Calculated properties

r2SCAN+U predicts that FeF3 [Im-3] has a maximum magnetic moment on an individual atom of 4.08 μ_B, a net magnetization of 0.00 T and an energy change from FM to the most stable non-FM ordering of -147.5 meV per magnetic atom. Measurements on FeF3 (R-3c) find a saturation magnetisation of 0.004 T (300 K, weak ferromagnetic moment). Measurements on FeF3 (pyrochlore, Fd-3m) find an ordered moment of 3.32 μB (for Fe, neutron diffraction).
PBE predicts that EuPtSi [P-6m2] has a maximum magnetic moment on an individual atom of 6.65 μ_B, a net magnetization of 0.00 T, an abs(P(E<sub>F</sub>)) of 0.0 % and an energy change from FM to the most stable non-FM ordering of -7 meV per magnetic atom.
r2SCAN+U predicts that Sr<sub>2</sub>MnFeO<sub>5</sub> [Ima2] has a maximum magnetic moment on an individual atom of 3.68 μ_B, a net magnetization of 0.00 T and an energy change from FM to the most stable non-FM ordering of -121 meV per magnetic atom.
r2SCAN+rVV10 gives UNS [P4/nmm] a maximum magnetic moment on an individual atom of 1.02 μ_B, a net magnetization of 0.25 T, an abs(P(E<sub>F</sub>)) of 100 % and an energy change from FM to the most stable non-FM ordering of 12 meV per magnetic atom.